- MgLaCu intermetallic in P-62m, neutral La on the Cu site (9-fold site), vs. pure elements, 27 atoms/cell: r²SCAN+SOC (remark: doubtful: it includes the strain energy of another functional's geometry) defect formation enthalpy ΔHf 1.22 eV
- Ba2LaZrO6 (barium lanthanum zirconium oxide) in C2/m, neutral O monovacancy (3-fold site), vs. pure elements, 30 atoms/cell: r2SCAN defect formation enthalpy ΔHf -0.34 eV
- Zr2BiO2 in I4/mmm, neutral Bi vacancy, 25-atom cell, from the pure elements: PET-OMat-S (machine-learned potential) defect formation enthalpy ΔHf 1.76 eV
- Ba3Pt7Cu2 intermetallic in R-3m, neutral Ba monovacancy (20-fold site), vs. pure elements, 36 atoms/cell: r²SCAN+SOC (remark: doubtful: it includes the strain energy of another functional's geometry) defect formation enthalpy ΔHf 3.80 eV